Ir/Ir(111), single adatom at a B-type step with alternating Ir and Zn edge atoms
functional: transition-state theory on r²SCAN+rVV10
remark: this method missed its lab check on barriers; the adatom is metastable, as it's lower once it enters or rearranges the surface; the added element's arrangement is assumed
adatom jump rate per path on the terrace at 25 °C: 360000 s⁻¹
adatom jump rate per path on the terrace at 100 °C: 8.5e+06 s⁻¹
adatom jump rate per path on the terrace at 250 °C: 3.1e+08 s⁻¹
adatom jump rate per path on the terrace at 400 °C: 2.3e+09 s⁻¹

thermal Ru ALD on Ru(0001) with [Ru(CH2CHCH2)2(cod)] as precursor and O3 as co-reactant, doses: 10 Pa for 2 s then 100 Pa for 10 s, with 5 s purges, cod: 1,5-cyclooctadiene
functional: a mean-field microkinetic model on r²SCAN+rVV10//rev-vdW-DF2 (worse than guessing on published processes)
remark: this model missed its lab check; the model has no sink for the precursor's carbon, so any that stays limits growth; no growth of Ru, with solid RuO2 favoured; that may be false, as this functional puts deposition too far uphill
net growth per cycle (GPC) of Ru at 100 °C: 0.00 atoms/nm²
net growth per cycle (GPC) of Ru at 200 °C: 0.00 atoms/nm²
net growth per cycle (GPC) of Ru at 300 °C: 0.00 atoms/nm²

Fe_5 cluster supported on a MoS2 monolayer, adsorbed without reacting with the surface
functional: r²SCAN+rVV10
remark: this method missed its lab check; rests on an intact structure that is metastable against reacting with the surface; the flat form isn't level
energy of the heaped or upright form less the flat-lying form: -0.87 eV

the gas-phase insertion WH2Cp2 + SiH2 → WH(SiH3)Cp2
functional: ωB97M-V//ωB97X-D3(BJ)
remark: this method missed its lab check on transition metals' reaction enthalpies
enthalpy change of the reaction at 298 K: -256.4 kJ mol⁻¹
reaction Gibbs free energy (T = 100 °C, p = 1 bar): -197.3 kJ mol⁻¹
reaction Gibbs free energy (T = 200 °C, p = 1 bar): -181.1 kJ mol⁻¹
reaction Gibbs free energy (T = 300 °C, p = 1 bar): -164.9 kJ mol⁻¹
reaction Gibbs free energy (T = 400 °C, p = 1 bar): -148.9 kJ mol⁻¹